Computed values

r²SCAN+D3(BJ) run on Hf3PtSe8 [C2/m], sheet, 1 layer finished: cleavage energy = 0.34 J/m²
rVV10 run on 2H-tungsten(IV) telluride, substitutional Ru impurity at the W site, 25% Ru doping (remark: doubtful: the moment doesn't fit the electron count, so bands are partly filled on this k-mesh) finished: calculated gap between filled and empty levels = 0.000 eV
GGA-PBEsol run on La2Se2HF [P-6m2], Ti substituting for La (next to 3 H), 1 in 8 (remark: doubtful: the moment doesn't fit the electron count, so bands are partly filled on this k-mesh) finished: net spin moment of the cell = 0.749 μB, largest spin moment on one atom = 0.426 μB
GGA-PBEsol run on TaPt5, film with its surfaces parallel to the (110) planes, ~14 Å slab cut parallel to {311} of the cubic parent structure, with Pd occupying the outermost Pt sites finished: mean distance to the nearest neighbour = 2.690 Å, height between the outermost atoms = 12.82 Å, distance from a replaced site to the nearest atom of the rest of the film = 2.621 Å
r²SCAN run on ScZr2In3 [Cmmm] finished: energy of formation = -0.47 eV per atom
optB86b-vdW run on Sn2HgBi2 [P-1], (001) surface, 23.0 Å film (remark: doubtful) finished: density of states within about 0.2 eV of the Fermi level = 0.543 states/eV per atom
LDA run on rubidium magnesium trichloride [Pm-3m] finished: calculated widest gap near the Fermi level = 3.562 eV, calculated gap between filled and empty levels = 3.562 eV
r²SCAN+rVV10 run on InGa3Se3S, substitutional Fe impurity at the Ga site (next to 1 In, 1 S and 2 Se) in a sheet, substitution level 1/12 (remark: doubtful: it includes the strain energy of another functional's geometry) finished: substitution energy = 1.60 eV